DFT results

crystal; case; theory; electron band mass [m_e]
Ge2SeTe; 2D sheet; r2SCAN; 0.10